Calculated properties

According to PBEsol, trigonal Hg5ZnSe5Te (space group P3, no. 143) has a formation energy of -0.24 eV per atom.

At the r2SCAN level, tetragonal Zr2Nb5 (space group I4/mmm, no. 139) shows a computed band gap of 0.00 eV.